When zinc-blende GaAs in No. 216 (+2% uniaxial strain along [111], other dimensions held) is calculated with r²SCAN, the strain energy per atom is 4.220 meV/atom and the axial stress under uniaxial loading (tensile positive) is 2.929 GPa.
We ran PBE on the indium gallium zinc oxide InGaZnO₄ in No. 160 (+2.4% biaxial strain in the (0001) plane, other dimensions held) and found that its strain energy per atom is 13.90 meV/atom and its average in-plane normal stress (+ tensile, − compressive) is 7.094 GPa.
When Al4SbP3 in P-43m (+1% uniaxial strain along [001]) is calculated with MACE-MPA-0+D3(BJ) (machine-learned potential), the strain energy per atom is 0.465 meV/atom and the axial stress under uniaxial loading (tensile positive) is 0.690 GPa.
When Ge₂BiSb₃Te₈ in No. 6 (+1.5% biaxial strain in the (001) plane, other dimensions held) is calculated with rev-vdW-DF2, the strain energy per atom is 3.960 meV/atom and the average in-plane normal stress (+ tensile, − compressive) is 1.323 GPa.
We ran PET-MAD-S 1.6+D3(BJ) (machine-learned potential) on the lithium copper antimonide Li₂CuSb in No. 216 (+2% biaxial strain in the (001) plane, other dimensions held) and found that its strain energy per atom is 4.325 meV/atom and its average in-plane normal stress (+ tensile, − compressive) is 2.210 GPa.
When PbGeTi2O6 in I4mm (-2% biaxial strain in the (001) plane) is calculated with PET-OMat-S (machine-learned potential), the strain energy per atom is 6.340 meV/atom and the average in-plane normal stress (+ tensile, − compressive) is -3.731 GPa.
We ran GFN1-xTB (tight binding) on CuPt-ordered GaAlAs₂ (-1% biaxial strain in the (0001) plane) and found that its strain energy per atom is 1.867 meV/atom and its average in-plane normal stress (+ tensile, − compressive) is -1.325 GPa.
We ran SevenNet-l3i5 (machine-learned potential) on rhombohedral CsGeCl₃ (+1.5% biaxial strain in the (0001) plane) and found that its strain energy per atom is 0.826 meV/atom and its average in-plane normal stress (+ tensile, − compressive) is 0.252 GPa.
We ran PBE on TiSiC₂ in No. 156 (-2% uniaxial strain along [0001]) and found that its strain energy per atom is 4.444 meV/atom and its axial stress under uniaxial loading (tensile positive) is -5.936 GPa.
We ran CHGNet 0.3.0 (machine-learned potential) on HgCd₂S₂Se in No. 156 (+1.5% shear strain between [0001] and [11-20]) and found that its strain energy per atom is 0.118 meV/atom and its shearing stress is 0.090 GPa.
We ran r²SCAN on Na4LiF5 in I4/mmm (+2% biaxial strain in the (001) plane, other dimensions held) and found that its strain energy per atom is 3.771 meV/atom and its average in-plane normal stress (+ tensile, − compressive) is 2.489 GPa.
We ran GFN1-xTB (tight binding) on Bi₆TeSe₅ in No. 156 (-1% biaxial strain in the (0001) plane) and found that its strain energy per atom is 1.174 meV/atom and its average in-plane normal stress (+ tensile, − compressive) is -0.680 GPa.
We ran PBE on ScGaAl2N4 in P4mm (-3% uniaxial strain along [100], other dimensions held) and found that its strain energy per atom is 13.49 meV/atom and its axial stress under uniaxial loading (tensile positive) is -15.22 GPa.
When 19H-SiC (+1.5% biaxial strain in the (0001) plane) is calculated with non-SCC DFTB (tight binding), the strain energy per atom is 7.202 meV/atom and the average in-plane normal stress (+ tensile, − compressive) is 6.826 GPa.
When anti-CdCl2-type Cs₂O in No. 166 (+2% biaxial strain in the (0001) plane) is calculated with PET-OMat-S (machine-learned potential), the strain energy per atom is 2.071 meV/atom and the average in-plane normal stress (+ tensile, − compressive) is 0.446 GPa.
When the lanthanum tantalum oxide LaTaO₄ in No. 119 (+1% uniaxial strain along [110]) is calculated with optB88-vdW, the strain energy per atom is 0.461 meV/atom and the axial stress under uniaxial loading (tensile positive) is 0.886 GPa.
When intermetallic Fe₂CoNi in No. 123 (+0.5% biaxial strain in the (100) plane) is calculated with PET-OMat-S (machine-learned potential), the strain energy per atom is -0.011 meV/atom and the average in-plane normal stress (+ tensile, − compressive) is -0.011 GPa.
When Ta2O5 in Cmmm (-1.2% biaxial strain in the (010) plane) is calculated with PET-MAD-S 1.6 (machine-learned potential), the strain energy per atom is 6.250 meV/atom and the average in-plane normal stress (+ tensile, − compressive) is -6.260 GPa.
When the barium zirconium titanium oxide Ba₃ZrTi₂O₉ in No. 99 (-2.4% biaxial strain in the (001) plane) is calculated with rigid-ion Morse (force field) (remark: doubtful), the strain energy per atom is 15.62 meV/atom and the average in-plane normal stress (+ tensile, − compressive) is -8.083 GPa.
We ran rSCAN on Na2HgO2 in I4/mmm (+3.6% shear strain between [100] and [001]) and found that its strain energy per atom is 0.779 meV/atom and its shearing stress is 0.449 GPa.
When calcite-type InBO₃ in No. 167 (-3% biaxial strain in the (10-10) plane) is calculated with PET-OMAD-S (machine-learned potential), the strain energy per atom is 15.22 meV/atom and the average in-plane normal stress (+ tensile, − compressive) is -7.829 GPa.
When the tungsten ruthenium oxide WRuO₄ in No. 65 (-2% biaxial strain in the (010) plane) is calculated with PBE (remark: doubtful), the strain energy per atom is 18.80 meV/atom.
We ran PET-OMAD-S (machine-learned potential) on the iridium cobalt silicide IrCoSi₂ in No. 4 (+2.4% uniaxial strain along [001], other dimensions held) and found that its strain energy per atom is 6.001 meV/atom and its axial stress under uniaxial loading (tensile positive) is 6.411 GPa.
When the zinc mercury iodide ZnHgI₄ in No. 115 (+2.4% biaxial strain in the (001) plane, other dimensions held) is calculated with PBE+D3(BJ), the strain energy per atom is 5.123 meV/atom and the average in-plane normal stress (+ tensile, − compressive) is 0.874 GPa.